{"compound": "monoclinic Cr1 O3 Rb2", "space_group": "C2/c", "method": "r2SCAN+U", "remark": "the magnetic order is undecided", "largest atomic moment [μB]": 1.58, "magnetisation [T]": 0.23, "lead of parallel spins over the best other order [meV per magnetic atom]": 0.0}
{"compound": "cubic Fe1 O6 Pb2 W1", "space_group": "Fm-3m", "method": "r2SCAN", "largest atomic moment [μB]": 3.67, "magnetisation [T]": 0.37, "size of the spin polarisation at Fermi level [%]": 100, "lead of parallel spins over the best other order [meV per magnetic atom]": 79}